Computed values

- pre-reactive complex for the oxidative addition reaction Ru(CO)$_{3}$ + PH$_{3}$ → RuH(PH$_{2}$)(CO)$_{3}$ in the gas phase, calculated as a singlet: ωB97X-D3(BJ) length of the P–H bond that is cleaved in the reaction 1.41 Å, Mayer bond index of the P-H bond that the reaction cleaves 0.94, distance between the Ru and P atoms that become bonded in the reaction 2.33 Å, Mayer bond order for the ruthenium–phosphorus bond established in the course of the reaction 0.71, distance between the Ru and H atoms that become bonded in the reaction 3.18 Å, Mayer bond order for the ruthenium–hydrogen bond established in the course of the reaction 0.00
- transition structure for RhH(PH$_{2}$)Cl(CO)$_{2}$ formation from RhCl(CO)$_{2}$ and PH$_{3}$ by gas-phase oxidative addition, reaction path with spin multiplicity 1: ωB97X-D3(BJ) P-H distance (breaking bond) 2.17 Å, order of the breaking phosphorus-hydrogen bond from Mayer analysis 0.22, distance between the Rh and P atoms of the bond being made 2.30 Å, Mayer's bond order for the nascent rhodium-phosphorus bond 0.92, distance between the Rh and H atoms of the bond being made 1.53 Å, Mayer's bond order for the nascent rhodium-hydrogen bond 0.78
- reactant complex of the gas-phase oxidative addition Rh(C2H4)2(acac) + PH3 → RhH(C2H4)2(acac)(PH2), singlet; acac: acetylacetonate: ωB97X-D3(BJ) length of the P–H bond that is cleaved in the reaction 1.41 Å, Mayer bond index of the P-H bond that the reaction cleaves 0.94, distance between the Rh and P atoms that become bonded in the reaction 2.18 Å, Mayer bond order for the rhodium–phosphorus bond established in the course of the reaction 0.95, distance between the Rh and H atoms that become bonded in the reaction 3.08 Å, Mayer bond order for the rhodium–hydrogen bond established in the course of the reaction 0.02